Computed values

CSi2O6 (C222, orthorhombic); AM05; mean clamped-ion dielectric constant 2.585